PET-OMat-S (machine-learned potential) gives HfSi4C5 in R3m a lowest zone-centre optic mode frequency (negative when imaginary) of 50.31 1/cm.
PET-OMat-S+D3(BJ) (machine-learned potential) gives Ga2InN3 in C222 a lowest zone-centre optic mode frequency (negative when imaginary) of 119.6 1/cm.
CHGNet 0.3.0 (machine-learned potential) gives GaInPSb in Pmm2 (+2% biaxial strain parallel to (001), zero out-of-plane strain) (remark: doubtful: it relaxed to a cell whose proportions differ from the given one's by over 8%) a lowest zone-centre optic mode frequency (negative when imaginary) of 55.60 1/cm.
GFN1-xTB (tight binding) predicts that ordered Ge0.125Si0.875 in Cm (at 1 GPa) has a lowest zone-centre optic mode frequency (negative when imaginary) of 79.96 1/cm.
PBEsol gives 4H hexagonal Ag (+0.75% strain applied along the [1-100] axis) a lowest zone-centre optic mode frequency (negative when imaginary) of 52.29 1/cm.
GFN1-xTB (tight binding) predicts that ordered W0.5Mo0.5S2 in P-6m2 (+2.25% (0001) biaxial strain) (remark: doubtful: it relaxed to a cell whose proportions differ from the given one's by over 8%) has a lowest zone-centre optic mode frequency (negative when imaginary) of 21.75 1/cm.
PET-OMat-S (machine-learned potential) gives ZrSi in Cmmm a lowest zone-centre optic mode frequency (negative when imaginary) of 123.2 1/cm.
PBEsol predicts that NaLiNb2O6 in R3 (at 4.5 GPa) has a lowest zone-centre optic mode frequency (negative when imaginary) of 131.5 1/cm, an orientationally averaged electronic relative permittivity εr,∞ of 5.480, a direction-averaged n(0) of 2.341 and a Δn (ne − no) of -0.039.
optB88-vdW gives rock-salt LaAs (+1.5% strain along the [110] axis, no transverse cell relaxation) a lowest zone-centre optic mode frequency (negative when imaginary) of 120.5 1/cm.
MEAM (force field) gives B2 FeCo in Pm-3m (+1% (001) biaxial strain) a lowest zone-centre optic mode frequency (negative when imaginary) of 281.3 1/cm.
PET-OMat-S (machine-learned potential) gives NiPtSi in P63/mmc a lowest zone-centre optic mode frequency (negative when imaginary) of -128.0 1/cm.
SevenNet-0 (machine-learned potential) predicts that In2NP in P3m1 has a lowest zone-centre optic mode frequency (negative when imaginary) of 56.55 1/cm.
MACE-MPA-0 (machine-learned potential) predicts that GaIn2N2As in Imm2 has a lowest zone-centre optic mode frequency (negative when imaginary) of 86.38 1/cm.
optB88-vdW predicts that Al3Sb2As in I-4m2 has a lowest zone-centre optic mode frequency (negative when imaginary) of 64.58 1/cm.
PBEsol gives In2Ge2O7 in Fd-3m (at 4 GPa) a lowest zone-centre optic mode frequency (negative when imaginary) of 65.43 1/cm, an orientationally averaged electronic relative permittivity εr,∞ of 4.659, a direction-averaged n(0) of 2.159 and a Δn (ne − no) of 0.000.
PET-OMAD-S (machine-learned potential) gives InGa5NAs5 in P3m1 a lowest zone-centre optic mode frequency (negative when imaginary) of 33.61 1/cm.